First-principles data

[harmonic transition-state theory on optB88-vdW//rev-vdW-DF2] TiSi2(131) surface step SiH2F(ad) → SiHF(ad) + H(ad) (Strukturbericht C54, Si/Ti-terminated, cell edges a < b < c) (remark: the same calculation in rev-vdW-DF2 missed its lab check on barriers): log₁₀ of the forward rate constant kf (s⁻¹) at 200 °C = 8.0, log₁₀ of the forward rate constant kf (s⁻¹) at 300 °C = 9.0, log₁₀ of the forward rate constant kf (s⁻¹) at 400 °C = 9.6, log10 of the reverse reaction rate per site in s⁻¹ at unit coverages and 300 °C = 9.5
[scalar-relativistic Hartree-Fock] isolated neutral C–Ru atom pair, lowest electronic state found, relative to the separate atoms (remark: not checked against measurements): interatomic potential energy U(r) at r = 1 Å = 29.22 eV, interatomic potential energy U(r) at r = 1.1 Å = 14.85 eV, interatomic potential energy U(r) at r = 1.2 Å = 6.695 eV, interatomic potential energy U(r) at r = 1.3 Å = 2.248 eV, interatomic potential energy U(r) at r = 1.4 Å = 0.006 eV
[DFT-PBEsol] polar o-HfO2 co-doped with cation-site Y (6.25%) and anion-site F (3.12%), stress-free, one quasi-random Hf30Y2O62F2 cell, lowest unconstrained path found for polarization reversal in 32 formula units (remark: not checked against measurements): ferroelectric switching barrier = 48.9 meV per formula unit
[CCSD(T)//ωB97X-D3(BJ)] gas-phase InF(NH2)2 fragmentation yielding InF(NH2) and NH2 (remark: not checked against measurements): BDE at 0 K = 3.02 eV